Computed values

crystal & system & method & remark & result \\
\hline
Ni(CO)$_3$* on NiSi$_2$(111) (Si-terminated) with 15.6 Ni per nm² pre-adsorbed & slab cell with a surface area of 1.15 nm² & RPBE//rev-vdW-DF2 & the same calculation in rev-vdW-DF2 missed its lab check on clean surfaces & formation energy relative to Ni(s), CH$_4$(g), H$_2$O(g) and H$_2$(g) 4.30 eV \\
amorphous mixed oxide of indium, gallium and zinc in the atomic proportions 3:2:1 & O atom (bonded to 1 In, 2 Ga and 1 Zn; 3.80 Å from the defect) at interstitial H (charge +1; as a hydroxyl; nearest metals Ga at 2.2 Å, Ga at 2.4 Å, Zn at 2.5 Å, In at 3.0 Å and In at 3.0 Å) & HSE06 on r2SCAN geometries & such values missed their lab check; a learned potential made the glass & C_Q(¹⁷O) 1.19 MHz \\